DFT results

barium lead titanium oxide (BaPb2Ti3O9) in P3m1, #156 | DFT (PBE) (remark: doubtful: the cell and its end members may not have kept one structure) | energy of mixing from BaTiO3 and PbTiO3 in the R3m structure: 2.020 meV/atom